First-principles data

* isolated neutral Ar–Co diatomic system, lowest-energy state found, with respect to the isolated atoms: scalar-relativistic LDA (remark: not checked against measurements) interaction energy (0.5 Å apart) 928.0 eV, interaction energy (0.6 Å apart) 517.4 eV, interaction energy (0.7 Å apart) 281.1 eV, interaction energy (0.8 Å apart) 159.9 eV, interaction energy (0.9 Å apart) 96.55 eV, interaction energy (1 Å apart) 61.37 eV
* polar o-ZrO<sub>2</sub> with 3.12% of the cations replaced by Ca and 1.56% of the O sites left vacant as compensation, (111) layer under equibiaxial strain of -1%, one Zr<sub>31</sub>CaO<sub>63</sub> special quasi-random cell, domain-wall-free switching through Pbcm with oxygen displaced across the cation layers: PBEsol (remark: the same calculation in r2SCAN+rVV10 missed its lab check; real films switch at far lower fields) intrinsic coercive field from the path's steepest slope (forward) 15.3 MV/cm, intrinsic coercive field from the path's steepest slope (backward) 15.2 MV/cm
* uncovered (111) face of rhodium, surface Rh atom (bonded to H and 9 Rh, and to Si of the adsorbate; 0.1 Å above the adsorbate-free surface's top heavy atom; one of 2 alike) beside reacted SiH2Cl2 (split into Cl2Si (on Rh) and 2 × H (on Rh)), coverage = 1.01/nm2: RPBE ΔSCF on r2SCAN+rVV10 geometries (remark: its lab check passed, but had no case like this; other products may be lower) core-level Rh 3d5/2 binding energy (from the Fermi level, calibrated to one measured line) 307.10 eV, core-level Rh 3d5/2 binding-energy shift (relative to the substrate's own line) -0.12 eV
* a-InGaZnO<sub>4</sub> at a low density of 5.24 g/cm³, O atom (bonded to 1 In, 1 Ga and 1 Zn; 2.95 Å from the defect) at an O vacancy (charge +2; the missing O was bonded to 2 Ga and 2 Zn; nearest metals Zn at 1.8 Å, Zn at 2.5 Å, Ga at 2.5 Å, Ga at 2.6 Å and Zn at 3.5 Å): r²SCAN (remark: not checked against measurements; a learned potential made the glass; includes a lasting rearrangement of the glass; without the cell's charged background, about 0.2 eV higher per unit of positive charge; with the core hole its sign may differ) initial-state O 1s binding-energy shift (relative to its element's mean in the defect-free film) 0.18 eV, initial-state O 1s binding-energy shift (relative to the same atom without the defect) -0.07 eV
* the gas-phase dissociative ionization e⁻ + RuI3 → RuI2 + I⁺ + 2 e⁻: B2GP-PLYP-D3(BJ)//ωB97X-D3(BJ) (remark: not checked against measurements; includes a large, rough spin-orbit shift) thermochemical threshold energy at 0 K 12.11 eV
* O-deficient Y-doped monoclinic Hf<sub>0.5</sub>Zr<sub>0.5</sub>O<sub>2</sub> (P21/c), 6.25% of cations replaced by Y, 1.56% of O sites vacant to balance the dopant and 1.56% more vacant and uncompensated, σ = 0, single SQS configuration, Hf<sub>15</sub>Zr<sub>15</sub>Y<sub>2</sub>O<sub>62</sub>: LDA (remark: not checked against measurements) energy relative to the polar Pca21 phase -27.6 meV per formula unit
* amorphous oxide of Ga and Zn in the atomic ratio 1:5, Zn atom (neighbours O at 1.97, 1.99, 2.02, 2.13 and 2.25 Å; nearest metal Zn at 2.94 Å; 4.89 Å from the defect) at interstitial H (charge 0; as H on metal; nearest metals Zn at 1.7 Å, Zn at 1.8 Å, Zn at 3.0 Å, Zn at 3.1 Å and Zn at 3.3 Å): r²SCAN (remark: a learned potential made the glass; this form is never the stable one in HSE06) net s spin on the atom (in its PAW sphere) -0.002 electrons, net p spin on the atom (in its PAW sphere) -0.001 electrons, net d spin on the atom (in its PAW sphere) 0.011 electrons
* In in place of one Si atom 3.0 Å below the Si-terminated NiSi2(111) surface: rev-vdW-DF2 (remark: this method missed its lab check on pure metals) substitution energy (In taken from gaseous InH3 minus 3/2 H2, Si returned to solid Si) -1.29 eV, segregation energy (from the like site 4.6 Å deep, negative if this site is favored) -0.05 eV
* a-InGaZnO (In:Ga:Zn = 2:3:1), Ga atom (neighbours O at 1.85, 1.86, 1.89 and 2.07 Å; H at 1.84 Å; nearest metal Zn at 2.94 Å; 1.84 Å from the defect) at an O vacancy holding one H (charge 0; as H on metal; the missing O was bonded to 1 In and 2 Ga; nearest metals In at 1.8 Å, Ga at 1.9 Å, Ga at 2.4 Å, Zn at 2.8 Å and In at 3.0 Å): LAK on r2SCAN geometries (remark: a learned potential made the glass; this form is never the stable one in HSE06) net s spin on the atom (in its PAW sphere) 0.010 electrons, net p spin on the atom (in its PAW sphere) 0.018 electrons, net d spin on the atom (in its PAW sphere) 0.013 electrons
* Hf-doped wurtzite AlN with Hf on 6.25% of cation sites and charge-compensating vacancies on 2.08% of cation sites, (0001) film, equibiaxial strain -3%, one SQS realization, cell contents Al<sub>44</sub>Hf<sub>3</sub>N<sub>48</sub>: r2SCAN+rVV10 (remark: not checked against measurements) lattice constant a 3.044 Å, lattice constant c 5.088 Å
* TiN (titanium nitride) [Fm-3m], isolated 0.75 nm thick (110) slab, 5-atomic-layer-thick film: RPBE on rescaled r2SCAN geometries (remark: this method missed its lab check on elements' work functions) work function 2.89 eV
* H interstitial in 2:2:1 (In:Ga:Zn) amorphous In-Ga-Zn oxide, charge state -1, OH group bound to Ga (1.86 Å) and In (2.15 Å) through O, H···O distance to the next O 2.1 Å: r²SCAN (remark: a learned potential made the glass; this method's wavenumbers just missed their lab check) harmonic O-H stretch wavenumber 3455 cm-1, O-H bond length 0.980 Å, Bader charge of H 0.61 e